First-principles data

According to r2SCAN, the (0001) surface of Ba3Y4O9 (R32) (ending in Y over 3 O) has a shift of the outer Y atoms toward the vacuum, relative to the slab midplane of -0.40 Å.
According to HSE06, B on Si's site next to Sn on Ge's site in zinc-blende SiGe (F-43m) (an ordered alloy) (remark: B_Si–Sn_Ge(-1) can rearrange into a lower defect; shallow levels aren't counted) has an energetically favoured charge state throughout the gap of -1 e.